bare Pt(111), tricarbonyl(trimethylenemethane)ruthenium adsorbed on a full inhibitor layer of butanethiol (bound by BuSH → C4H9S* + ½ H2; 5.4 per nm²), less one molecule per cell,, 1.67 nm² cell by transition-state theory on r²SCAN+rVV10 (remark: not checked against measurements; with estimated vibrations) → log10 of the molecular desorption rate constant in s⁻¹ at 150 °C 12.1